Task: estimate the HSE06@PBE result for a sheet of Sb2Te3 (-1.6% uniaxial strain along a shortest lattice vector).
Answer: theoretical band gap 1.1 eV

Q: What does revTPSS give for SnGe3SSe3 (Pm, No. 6) (under 2 GPa)?
A: The theoretical band gap is 0.5 eV.